decomposition of adsorbed Co(CH2CHCH2)(CO)3 to adsorbed Co(CH2CHCH2)(CO)2 and adsorbed CO on Co/Si-terminated CoSi2(110); harmonic transition-state theory on rev-vdW-DF2 (remark: this method missed its lab check on barriers; an adsorbed state has a lower form, perhaps behind a barrier; DFT didn't follow the whole path); log10 of the forward rate constant in s⁻¹ (200 °C): 10.4; log10 of the forward rate constant in s⁻¹ (300 °C): 10.6; log10 of the forward rate constant in s⁻¹ (400 °C): 10.8